First-principles data

## Ga6P2As3Sb (P-4m2)
HSE06 hybrid DFT results
lowest q = 0 optical phonon frequency ν_opt (minus sign if imaginary): 51.71 cm-1

## La2YFe3Si6 (C2/m)
r2SCAN+rVV10 results
average volume per atom: 17.4 A^3/atom

## HfTiNi2W2 (Imm2)
DFT (PBEsol) results
lowest q = 0 optical phonon frequency ν_opt (minus sign if imaginary): 31.81 cm-1

## Pb4S2SeTe (I-4m2)
r2SCAN meta-GGA results
electron band mass: 0.17 m₀